With optB88-vdW//rev-vdW-DF2, we obtain for the reaction Mo(Cp)* + H* → Mo* + CpH* on Mo(111) (remark: this method puts whole depositions too far uphill) an energy change of the surface reaction, each species adsorbed on its own of 1.16 eV.

With PBE0-D3(BJ)/SMD//B3LYP-D4, we obtain for the aqueous oxidation of the Si-Ge bond of Si(SiH3)2(OH)-GeH3 (a cluster model of SiGe) by HO2⁻ (3 further explicit waters, etchant at 1 mol/L, multistep oxidation) (remark: this method missed its lab check; the change with temperature is unreliable; ωB97M-V's barriers for Ge and SiGe are far above those from measured etch rates) a lg(k/s⁻¹) per bond from Eyring theory at 80 °C and c(etchant) = 1 mol/L of 7.6.

Calculations on SiCl<sub>3</sub>CH<sub>3</sub>* decomposition to CH<sub>3</sub>* and SiCl<sub>3</sub>* over the Si-terminated (210) facet of HfSi (lattice parameters ordered b < c < a) with r2SCAN+rVV10//rev-vdW-DF2 (remark: not checked against measurements) yield an energy change of the surface reaction, each species adsorbed on its own of -0.55 eV.

Calculations on off-center substitutional O at the Ni site in nickel disilicide (space group Fm-3m) with r2SCAN + defect scattering theory (remark: not checked against measurements; the real crystal may never be dilute in its defects) yield a Δρ<sub>0</sub>/c in the dilute limit of 35.2 μΩ cm per at.%.